{"compound": "ZnEu2Sr", "space_group": "#63", "system": "(010) face", "method": "RPBE", "remark": "relaxed again to a volume 10% larger than its try's", "adsorption energy of N by RPBE [eV]": -1.50}
{"compound": "InCd6Ba2", "space_group": "#164", "method": "r2SCAN+rVV10", "magnetic moment [μB per atom]": 0.00}
{"compound": "Sc6MgS8", "space_group": "#225", "system": "(100) face", "method": "RPBE", "adsorption energy of whole CO2 in RPBE [eV]": -0.58}
{"compound": "ZrNb2N", "space_group": "P4/nmm", "system": "(210) surface", "method": "r2SCAN", "work function [eV]": 3.45}
{"compound": "Zn2AcSr", "space_group": "#225", "method": "r2SCAN", "density [g/cm³]": 6.28, "energy above competing phases [meV/atom]": 11, "cohesive energy [eV/atom]": 2.30, "states at Fermi level [per eV per atom]": 0.56}
{"compound": "BiAlCa", "space_group": "#139", "method": "r2SCAN+rVV10", "remark": "with most of the surface rearranged", "mean surface energy of the equilibrium shape [J/m²]": 0.49, "flatness of the equilibrium shape": 1, "elongation of the equilibrium shape": 1.02}
{"compound": "Cu3VTe2Se2", "space_group": "Cmm2", "method": "r2SCAN", "remark": "no self-trapped carrier was found", "hole self-trapping energy [eV]": 0.00}
{"compound": "Th4As3Se", "space_group": "#47", "method": "r2SCAN+rVV10", "remark": "98% if the elements aren't told apart", "share of the equilibrium shape on its main form of face [%]": 64}
{"compound": "La2MgIrO6", "space_group": "P21/c", "system": "(110) surface", "method": "r2SCAN", "surface energy [J/m²]": 1.54}
{"compound": "In3Ir", "space_group": "#62", "system": "neutral vacant indium site, In-rich", "method": "r2SCAN", "formation energy [eV]": 1.12}
{"compound": "Ac2PbI2", "space_group": "#164", "method": "r2SCAN+rVV10", "formation energy [eV per atom]": -1.37}
{"compound": "Sr2GeO4", "space_group": "P21/c", "method": "r2SCANh", "volume [Å³ per atom]": 14.8}
{"compound": "AlPt2CaSi", "space_group": "#129", "system": "neutral vacant calcium site", "method": "r2SCAN", "change of the net moment by a vacancy [μB]": 0.00}
{"compound": "AuMgLi14", "space_group": "#38", "method": "r2SCAN+rVV10", "volume [Å³ per atom]": 19.1}
{"compound": "CoThC2", "space_group": "#38", "system": "(102) face, no spin", "method": "r2SCAN", "surface energy [J/m²]": 1.76}
{"compound": "BeAl2SiN4", "space_group": "Pc", "system": "(010) surface", "method": "r2SCAN+rVV10", "semilocal electron affinity [eV]": 0.58, "semilocal ionisation energy [eV]": 6.27}
{"compound": "La4O4SeS2", "space_group": "#38", "system": "(001) face", "method": "r2SCAN", "surface energy [J/m²]": 0.87}
{"compound": "melilite-type MgBa2Ge2O7", "system": "(001) face", "method": "r2SCAN", "surface energy [J/m²]": 0.91}
{"compound": "LT-PtTiGe", "method": "HSE06", "calculated least direct gap [eV]": 2.55}
{"compound": "LaY7Cr8Te8O48", "space_group": "P-1", "method": "r2SCAN+U", "bulk modulus [GPa]": 159}
{"compound": "Sc5Au2Sb", "space_group": "I4/mcm", "method": "r2SCAN", "calculated band gap [eV]": 0.00}
{"compound": "In2Ca5Sb6", "space_group": "#55", "system": "(110) face", "method": "r2SCAN+rVV10", "remark": "about 1.0 eV more on a face of like energy", "semilocal electron affinity [eV]": 3.13, "semilocal ionisation energy [eV]": 3.45}
{"compound": "V8N", "space_group": "C2/m", "method": "r2SCAN", "density [g/cm³]": 6.24, "energy above competing phases [meV/atom]": 28, "cohesive energy [eV/atom]": 5.04, "states at Fermi level [per eV per atom]": 1.01}
{"compound": "Nb3WSe8", "space_group": "Cm", "method": "r2SCAN+rVV10", "formation energy [eV per atom]": -0.90}